Calculated properties

- PtAg3 in Pm-3m, (111) surface, 6.9 Å film: GGA-PBEsol surface energy σ 1.20 J/m2
- ordered Hf₀.₅Ti₀.₅Si in Pmc2₁, No. 26, (010) slab, 10.3 Å film: DFT-LDA (remark: doubtful: it includes the strain energy of another functional's geometry) surface energy σ 2.89 J/m2
- CoPdNi₂ in C2/m, No. 12, (010) slab, 7.8 Å film: GGA-PBE surface energy σ 1.95 J/m2
- CsCl-type MnV, (110) slab, 6.0 Å film: GGA-PBEsol (remark: doubtful) surface energy σ 3.49 J/m2
- ordered Sn₀.₅Si₀.₅O₂ in Cmmm, No. 65, (010) slab, 12.9 Å film: MS2 (remark: doubtful: it includes the strain energy of another functional's geometry) surface energy σ 1.36 J/m2
- B2AlN3 in I-4m2, (100) surface, 5.4 Å film: PET-OMat-S (machine-learned potential) surface energy σ 0.55 J/m2
- ordered W₀.₆Mo₀.₄ in C2/m, No. 12, (110) slab, 4.2 Å film: GGA-PBEsol surface energy σ 3.48 J/m2
- ordered Ga₀.₇₅Al₀.₂₅N in Cm, No. 8, (010) slab, 6.4 Å film: SevenNet-l3i5+D3(BJ) (machine-learned potential) surface energy σ 2.14 J/m2
- Nd₂O₂Te (neodymium oxytelluride) in I4/mmm, No. 139, (101) slab, 3.8 Å film: GGA-PBEsol surface energy σ 0.70 J/m2
- AgAl in P6̄m2, No. 187, (112̄0) slab, 10.2 Å film: WC (remark: doubtful: it includes the strain energy of another functional's geometry) surface energy σ 1.04 J/m2
- TiAl₂ in Cmmm, No. 65, (100) slab, 7.9 Å film: PET-OMAD-S (machine-learned potential) surface energy σ 1.84 J/m2
- CrB-type ZrNi, (001) slab, 10.1 Å film: GGA-PBE (remark: doubtful: it includes the strain energy of another functional's geometry) surface energy σ 1.85 J/m2
- ordered AlP₀.₅As₀.₅ in P3m1, No. 156, (112̄0) slab, 7.9 Å film: PET-OMat-S (machine-learned potential) surface energy σ 0.69 J/m2
- TiHfCN in R-3m, (11-20) surface, 4.7 Å film: GGA-PBEsol surface energy σ 3.55 J/m2
- InAlBi2 in Amm2, (010) surface, 12.1 Å film: GGA-PBEsol surface energy σ 0.38 J/m2
- FeCoPd in I4mm, (100) surface, 5.6 Å film: GGA-PBE surface energy σ 1.61 J/m2